Computed values

[r2SCAN+D3(BJ)] KRbAl2Te4 (space group P2/m): hole mass (harmonic mean over directions) = 1.011 m_e
[r²SCAN] strontium aluminum sulfide SrAl2S4 (space group I422, tetragonal): hole mass (harmonic mean over directions) = 1.381 m_e